With DFT-PBEsol, we obtain for Na<sub>2</sub>ZnGeTe<sub>4</sub> (I-4, no. 82) (remark: without LO-TO splitting) a highest-frequency Γ mode without LO–TO splitting of 226 cm⁻¹.